triclinic CaFeLa2O6 in P-1 by r²SCAN+U => average electron effective mass 2.50 mₑ
monoclinic CaO8P2SnSr in P21/m by r²SCAN + SOC => spin splitting ΔEVB 0.00 meV, valence-band spin-splitting constant 0.00 eV Å, SOC-induced conduction-band spin splitting 0.00 meV, linear spin-splitting coefficient of the conduction band 0.00 eV Å
Hf3Zr4TiN8 in R-3m by DFT (r2SCAN) => calculated energy gap 0.00 eV
monoclinic BaGe2Zn3 in C2/m by DFT (r2SCAN) => Ge 4p orbital occupancy per atom 4.0, DOS-weighted average of E − EF over occupied Ge 4p states -2.97 eV
orthorhombic Nb2PSe10 in P21212 by r²SCAN+rVV10 => Nb 4d orbital occupancy per atom 4.1, niobium 4d band centre (filled states only, valence band top at zero) -2.76 eV, P 3p orbital occupancy per atom 3.0, Se 4p orbital occupancy per atom 4.2, selenium 4p band centre (filled states only, valence band top at zero) -3.45 eV
TiPd5Au6 in Cmmm by DFT (r2SCAN) => interband part of Im ε(ω) at a photon energy of 0.5 eV 82, interband part of Im ε(ω) at a photon energy of 0.75 eV 57, interband part of Im ε(ω) at a photon energy of 1 eV 47, interband part of Im ε(ω) at a photon energy of 1.25 eV 57, interband part of Im ε(ω) at a photon energy of 1.5 eV 41, interband part of Im ε(ω) at a photon energy of 2 eV 23
tetragonal Al2GaY in P4/mmm by DFT (r2SCAN) (remark: metallic, and in good metals electrons carry most of the heat) => κe at 300 K (Wiedemann–Franz, PBEsol) 64 W m-1 K-1, Pugh's ductility index (B/G) 1.29, longitudinal wave velocity 5.82 km/s, shear sound velocity 3.59 km/s, Debye velocity 3.96 km/s, Debye temperature θD 442 K, lower limit of lattice thermal conductivity 1.0 W m-1 K-1
trigonal Cu2P2Th in P-3m1 by DFT (r2SCAN) => density of states effective mass for electrons 0.97 mₑ, effective density of states at the conduction band edge at 300 K 2.4e+19 per cm³, energy of the next conduction band above the lowest one 1.37 eV, hole effective mass mh* 0.40 mₑ, mdh* 0.87 mₑ, effective density of states in the valence band at 300 K 2e+19 per cm³